{"compound": "ZrAl3(001)/SrTiO3(100)", "method": "r2SCAN+rVV10 with HSE06 band edges", "remark": "this method failed a lab check: a barrier's change between two metals on one substrate", "electron injection barrier [eV]": 0.207, "hole injection barrier [eV]": 3.13}
{"compound": "TiN(100) on a Rb2PtS2(011) substrate", "method": "r2SCAN+rVV10", "remark": "this method failed a lab check: work of separation", "work of separation (WoS) [J m⁻²]": 0.483}
{"compound": "PtSi(011) on a RbSmSe2(11-20) substrate", "method": "r2SCAN+rVV10", "remark": "this method failed a lab check: work of separation", "work of separation (WoS) [J m⁻²]": 0.990}
{"compound": "2D heterostructure CdI2/PtTeS", "method": "r2SCAN+rVV10 with HSE06 band edges", "remark": "this method failed a lab check: barrier for holes", "valence band offset of the bottom layer with respect to the top layer [eV]": 0.246}
{"compound": "1T'-MoTe2(001) on a GaS(0001) substrate", "method": "r2SCAN+rVV10", "remark": "this method failed a lab check: work of separation", "work of separation (WoS) [J m⁻²]": 0.271}
{"compound": "PtGe(001) on a Cu2ZnSiTe4(001) substrate", "method": "r2SCAN+rVV10", "remark": "this method failed a lab check: work of separation", "work of separation (WoS) [J m⁻²]": 0.867}
{"compound": "Rb3AuO(110)/RbSmO2(10-14) junction", "method": "r2SCAN+rVV10 with HSE06 band edges", "remark": "4f levels left out", "valence band offset of the film with respect to the substrate [eV]": 1.44, "conduction band offset of the film with respect to the substrate [eV]": -2.47}
{"compound": "TiTe2(0001) on a TiSi(001) substrate", "method": "r2SCAN+rVV10", "work of separation (WoS) [J m⁻²]": 1.07, "shortest nearest-neighbor distance across the interface [angstrom]": 2.61, "work function of the film minus that of the substrate [eV]": 0.930}